Computed values

Formula; Symmetry; Case; Method; Remark; Result
nickel monosilicide; Pnma; vacancy-assisted molybdenum migration, at a Ni lattice site with a paired Ni vacancy, cell axes ordered b < a < c; r²SCAN; not checked against measurements; solute-vacancy binding energy (positive if they attract) 0.13 eV
SiCl3 adsorbed on Si-terminated tetragonal MoSi2(112) precovered with 3.2 CH per nm²; -; periodic surface cell of 1.24 square nanometres; rev-vdW-DF2; this method missed its lab check on clean surfaces; formation energy (against HCl(g), SiH4(g) and H2(g)) -3.73 eV
magnesium oxide; Fm-3m; Ba_Mg center; DD-RSH-CAM; the host's gap may be too wide; "transition level above valence band (+3/+2) 0.64 eV; transition level below conduction band (+3/+2) 7.89 eV; transition level above valence band (+2/+1) 1.18 eV; transition level below conduction band (+2/+1) 7.35 eV; transition level above valence band (+1/0) 1.74 eV; transition level below conduction band (+1/0) 6.79 eV"
Mg-doped antipolar orthorhombic Pbca ZrO2 with 3.12% Mg on the cation sites and 1.56% charge-compensating O vacancies on the O sites; -; in-plane lattice fixed to the polar phase's (111) plane at -2% biaxial strain, most stable orientation of this phase, one Zr31MgO63 special quasirandom structure; HSE06 on r²SCAN+rVV10 geometries; not checked against measurements; "highest filled level relative to the polar Pca21 film's (aligned at the anions) -0.10 eV; lowest empty level relative to the polar Pca21 film's (aligned at the anions) 0.01 eV"